DFT results

When a defect pair of chlorine incorporated on the oxygen sublattice and yttrium incorporated on the zirconium sublattice in m-ZrO2 (charge -1, spin 1/2, on the O site with 3 Zr at a mean 2.09 Å, about C1 symmetry, nucleus: O with 4 Zr at 2.15 to 2.29 Å, 3.76 Å from the atom with the most spin) is calculated with r2SCAN on HSE06 geometries (remark: in a test radical the isotropic part was over 25% off the all-electron value), the ¹⁷O A_iso is -2.57 MHz and the ¹⁷O dipolar hyperfine coupling T (A∥ = a_iso + 2T) is -2.44 MHz.
When yttrium incorporated on the hafnium sublattice in ferroelectric orthorhombic HfO2 (charge +1, spin 1, about C1 symmetry, nucleus: O with 3 Hf at 2.07 to 2.18 Å, 6.69 Å from the atom with the most spin) is calculated with PBEsol on HSE06 geometries (remark: a lower, rearranged state exists; the defect's images may have set the spin's place; the electron may be partly the host's own), the ¹⁷O A_iso is -2.46 MHz, the ¹⁷O dipolar hyperfine coupling T (A∥ = a_iso + 2T) is -5.32 MHz, the nuclear quadrupole coupling constant of ¹⁷O is 0.77 MHz and the spin density integrated over the atom's Voronoi cell is 0.068 electrons.
We ran HSE06 on rhenium incorporated on the aluminum sublattice in alpha-Al2O3 [R-3c] (charge +2, spin 1, about C1 symmetry, nucleus: O with 1 Re at 1.90 Å and 3 Al at 1.90 to 2.11 Å, 1.9 Å from the atom with the most spin) and found that its ¹⁷O A_iso is -0.98 MHz, its ¹⁷O dipolar hyperfine coupling T (A∥ = a_iso + 2T) is -6.36 MHz, its spin density integrated over the atom's Voronoi cell is 0.089 electrons and its p-projected spin magnetization within the atom's PAW sphere is 0.044 electrons.